Calculated properties

[PBE+U] SrPrCo3O7 (P21): atomic volume = 14.4 Å3/atom
[DFT (r2SCAN)] ordered Hf0.5Zr0.5SiO4 (#3): atomic volume = 10.0 Å3/atom
[GFN1-xTB (tight binding)] ordered Ge0.5Si2.5N4 (#6), (001) biaxial strain, ε = -0.75%: atomic volume = 11.5 Å3/atom
[DFT-PBEsol] TiNb3CN3 (P4/mmm): atomic volume = 10.4 Å3/atom